DFT results

C12H4Cl8CrN2 (space group C2/c) was studied in r2SCAN+rVV10, where its hole mass (along c) equals 2.7 m_e, its hole mass (normal to the bc plane) equals 24 m_e and its hole mass (along b) equals 26 m_e. Within r2SCAN+rVV10, ordered Cs1.5K0.5Te (space group P-4m2) is found to have a hole mass (in the ab plane) of 3.8 m_e and a hole mass (along c) of 1.7 m_e. TlAg2AsS4 (space group I222) was studied in r²SCAN, where its hole mass (along a) equals 0.39 m_e, its hole mass (along b) equals 0.49 m_e and its hole mass (along c) equals 0.71 m_e. Nd3GaO6 (space group Cmc21) was studied in r²SCAN, where its hole mass (along c) equals 0.96 m_e, its hole mass (along b) equals 7.7 m_e and its hole mass (along a) equals 11 m_e. 6H-perovskite Ba3ZnOs2O9 was studied in r²SCAN, where its hole mass (in the ab plane) equals 3.9 m_e and its hole mass (along c) equals 24 m_e. Within r2SCAN+rVV10, C18H15BrO3 (space group P21) is found to have a hole mass (along a) of 3.1 m_e and a hole mass (along b) of 4.0 m_e. Within r2SCAN+rVV10, AsCl11 (space group P-1) is found to have a hole mass (at 23° from a) of 7.2 m_e, a hole mass (at 20° from [110]) of 8.0 m_e and a hole mass (at 2° from the normal to the ab plane) of 30 m_e. Within r2SCAN+U, BaAcCrO4 (space group I4mm) is found to have a hole mass (in the ab plane) of 3.9 m_e and a hole mass (along c) of 23 m_e. Within r²SCAN, Li4Sc3PuS8 (space group R-3m) is found to have a hole mass (in the ab plane) of 4.6 m_e. Within r2SCAN+rVV10, sulfur (space group C2) is found to have a hole mass (at 9° from c) of 0.83 m_e, a hole mass (along b) of 2.1 m_e and a hole mass (at 9° from the normal to the bc plane) of 8.6 m_e. Within r2SCAN+rVV10, PbGe2I6 (space group R-3m) is found to have a hole mass (in the ab plane) of 2.1 m_e and a hole mass (along c) of 2.0 m_e. Within r2SCAN+U, BiFeO4 (space group Cmmm) is found to have a hole mass (along a) of 0.96 m_e, a hole mass (along c) of 1.9 m_e and a hole mass (along b) of 3.2 m_e. Tl2Co(H2P2O7)2·2H2O (space group P-1) was studied in r2SCAN+U, where its hole mass (at 5° from b) equals 21 m_e. Sr3Co2TaO9 (space group C2) was studied in r2SCAN+U, where its hole mass (at 12° from [10−1]) equals 0.47 m_e, its hole mass (along b) equals 1.5 m_e and its hole mass (at 7° from [101]) equals 4.7 m_e. Within r²SCAN, TlAgCu2F8 (space group I422) is found to have a hole mass (in the ab plane) of 49 m_e and a hole mass (along c) of 48 m_e. CsC3ON3 (space group P21/c) was studied in r²SCAN, where its hole mass (along a) equals 4.5 m_e and its hole mass (normal to the ab plane) equals 12 m_e. Within r2SCAN+rVV10, CsK2BiCl6 (space group C2/c) is found to have a hole mass (normal to the ab plane) of 4.2 m_e, a hole mass (along a) of 13 m_e and a hole mass (along b) of 17 m_e. Within r²SCAN, Sr17Ge6N14 (space group P-1) is found to have a hole mass (at 7° from a) of 0.91 m_e, a hole mass (at 13° from c) of 3.3 m_e and a hole mass (at 2° from the normal to the ac plane) of 38 m_e. Within r²SCAN, Rb2HgO2 (space group I4/mmm) is found to have a hole mass (in the ab plane) of 2.8 m_e and a hole mass (along c) of 7.5 m_e. Cs5SbO4F2 (space group Amm2) was studied in r2SCAN+rVV10, where its hole mass (along a) equals 1.2 m_e and its hole mass (along b) equals 42 m_e. RbVS2 (space group C2/c) was studied in r2SCAN+rVV10, where its hole mass (along b) equals 1.2 m_e and its hole mass (at 3° from a) equals 20 m_e. Within r²SCAN, La2CdO2Se2 (space group P42/nmc) is found to have a hole mass (in the ab plane) of 0.74 m_e and a hole mass (along c) of 4.2 m_e. Na2VCl4 (space group Cmmm) was studied in r2SCAN+U, where its hole mass (along c) equals 21 m_e, its hole mass (along b) equals 24 m_e and its hole mass (along a) equals 37 m_e. Within r2SCAN+rVV10, CsTlGeI4 (space group I4mm) is found to have a hole mass (in the ab plane) of 0.076 m_e. LaMn2CmO6 (space group Pmc21) was studied in r2SCAN+U, where its hole mass (along a) equals 2.1 m_e, its hole mass (along c) equals 2.4 m_e and its hole mass (along b) equals 2.8 m_e. ScPuO3 (space group Pnma) was studied in r²SCAN, where its hole mass (along a) equals 11 m_e, its hole mass (along c) equals 26 m_e and its hole mass (along b) equals 35 m_e. Within r2SCAN+rVV10, C9H14AgN3O5 (space group P-1) is found to have a hole mass (along a) of 1.4 m_e and a hole mass (at 10° from b) of 2.2 m_e. Within r²SCAN, rutile hafnia is found to have a hole mass (in the ab plane) of 2.0 m_e and a hole mass (along c) of 2.2 m_e. Within r2SCAN+rVV10, FeSb2Se4 (space group C2/m) is found to have a hole mass (at 13° from the normal to the bc plane) of 3.1 m_e, a hole mass (along b) of 4.2 m_e and a hole mass (at 13° from c) of 4.3 m_e. Ca4As2S (space group I-42d) was studied in r²SCAN, where its hole mass (in the ab plane) equals 0.55 m_e and its hole mass (along c) equals 0.85 m_e. TlSiF5 (space group Imm2) was studied in r²SCAN, where its hole mass (along c) equals 0.97 m_e, its hole mass (along a) equals 6.0 m_e and its hole mass (along b) equals 13 m_e. C10H17Br2N3 (space group P21) was studied in r2SCAN+rVV10, where its hole mass (at 2° from c) equals 2.9 m_e, its hole mass (along b) equals 9.5 m_e and its hole mass (at 2° from the normal to the bc plane) equals 24 m_e.